1. monoclinic HfO<sub>2</sub>, complex formed by a Nb dopant on a Hf site and a H interstitial defect, charge +1, C1 symmetry, local vibrational mode: the 2nd highest of 2, a bend or wag of H across its bond to O: DFT-r2SCAN Δω<sub>harm</sub> (¹⁶O → ¹⁸O at an O site 0.98 Å from the defect H) -2.5 cm⁻¹
2. wurtzite GaN, complex formed by a Mn dopant on a Ga site and a H interstitial defect, charge +1, Cs symmetry, local vibrational mode: the 4th highest of 4, mostly of atoms other than the defect's H, in a phonon gap: DFT-r2SCAN (remark: its lab check passed, but had no case like this) Δω<sub>harm</sub> (H→D at the defect) -25.1 cm⁻¹, harmonic isotopic frequency ratio ω_H/ω<sub>D</sub> (D substituted for the H atom of the defect) 1.055, change in harmonic vibrational frequency upon ¹⁵N labeling of one ¹⁴N located 1.02 Å from the H of the defect -10.4 cm⁻¹
3. diamond cubic Si (Fd-3m), O on Si's site, charge +1, C2v symmetry, local vibrational mode: the 2nd highest of 2: DFT-r2SCAN harmonic wavenumber shift Δν on substituting ¹⁸O for ¹⁶O at the defect's oxygen site -4.3 cm⁻¹
4. alpha-quartz O<sub>2</sub>Si (#154), complex formed by a C dopant on a Si site and a vacant O site, charge -2, C1 symmetry, local vibrational mode: the only one, mostly of atoms other than the defect's C, in a phonon gap: DFT-r2SCAN (remark: its lab check passed, but had no case like this; the structure may be metastable in r2SCAN) change in harmonic wavenumber when the defect's carbon-12 atom is replaced by carbon-13 -4.2 cm⁻¹
5. 4H-CSi, complex formed by a Cl dopant on a C site and a Si-on-C antisite defect, 4H polytype, charge +3, C1 symmetry, local vibrational mode: the 2nd highest of 2, in a phonon gap: DFT-r2SCAN (remark: its lab check passed, but had no case like this) ²⁸Si→³⁰Si isotope shift of the harmonic frequency for the defect's Si atom -10.5 cm⁻¹, isotope shift of the harmonic wavenumber (³⁰Si in place of ²⁸Si at a Si 2.14 Å from the defect's Si) -5.6 cm-1